DFT results

MnPdAu₂ (I4̄m2, tetragonal) by r²SCAN + spin-orbit coupling => orbital magnetic moment of manganese with spins along c 0.009 μB, orbital magnetic moment of palladium with spins along c 0.008 μB, Mn orbital magnetic moment (spin quantization axis along a) 0.007 μB, Pd orbital magnetic moment (spin quantization axis along a) 0.008 μB
Ba3BiFe2O8 (P-3m1) by r²SCAN + spin-orbit coupling => orbital magnetic moment of iron with spins along c 0.015 μB, Fe orbital magnetic moment (spin quantization axis along a) 0.015 μB
Na₃Ca₂RuO₆ (C2/m, monoclinic) by r²SCAN + spin-orbit coupling => ruthenium orbital moment m_orb for the [0.28 0 1] spin direction -0.015 μB, orbital magnetic moment of ruthenium with spins along the b axis -0.014 μB
Hf2VPt (P4/mmm) by r²SCAN + spin-orbit coupling => orbital magnetic moment of hafnium with spins along c -0.024 μB, orbital magnetic moment of vanadium with spins along c -0.111 μB, Hf orbital magnetic moment (spin quantization axis along a) -0.034 μB, V orbital magnetic moment (spin quantization axis along a) -0.098 μB
Rh₂FeSb (I4/mmm, tetragonal) by r²SCAN + spin-orbit coupling => orbital magnetic moment of rhodium with spins along c 0.008 μB, orbital magnetic moment of iron with spins along c 0.072 μB, orbital magnetic moment of antimony with spins along c 0.002 μB, Rh orbital magnetic moment (spin quantization axis along a) 0.007 μB, Fe orbital magnetic moment (spin quantization axis along a) 0.046 μB, Sb orbital magnetic moment (spin quantization axis along a) 0.001 μB
CrF3 (C2/m) by r²SCAN + spin-orbit coupling => chromium orbital moment m_orb for the [0.32 0 1] spin direction -0.026 μB
La₂MnNi₉ (Cmmm, orthorhombic) by r²SCAN + spin-orbit coupling => La orbital magnetic moment (spin quantization axis along a) -0.007 μB, Mn orbital magnetic moment (spin quantization axis along a) 0.019 μB, orbital magnetic moment of lanthanum with spins along c -0.007 μB, orbital magnetic moment of manganese with spins along c 0.012 μB
Fe₁₄IrGe (Cmmm, orthorhombic) by r²SCAN + spin-orbit coupling => orbital magnetic moment of iridium with spins along c 0.091 μB, Ir orbital magnetic moment (spin quantization axis along a) 0.073 μB
ScCo₄Ge₂ (P4₂/mnm, tetragonal) by r²SCAN + spin-orbit coupling => orbital magnetic moment of scandium with spins along c -0.019 μB, Sc orbital magnetic moment (spin quantization axis along a) -0.010 μB
V₆Fe₅Ru (Immm, orthorhombic) by r²SCAN + spin-orbit coupling => Ru orbital magnetic moment (spin quantization axis along a) 0.024 μB, orbital magnetic moment of ruthenium with spins along c 0.020 μB
ScCrFe (C2/m, monoclinic) by r²SCAN + spin-orbit coupling => scandium orbital moment m_orb for the [0.65 0 1] spin direction -0.001 μB, iron orbital moment m_orb for the [0.65 0 1] spin direction 0.049 μB, orbital magnetic moment of scandium with spins along the b axis -0.007 μB, orbital magnetic moment of iron with spins along the b axis 0.043 μB
YFe₁₂B₆ (R3̄m, rhombohedral) by r²SCAN + spin-orbit coupling => orbital magnetic moment of yttrium with spins along c -0.010 μB, orbital magnetic moment of boron with spins along c -0.002 μB, Y orbital magnetic moment (spin quantization axis along a) -0.017 μB, B orbital magnetic moment (spin quantization axis along a) -0.003 μB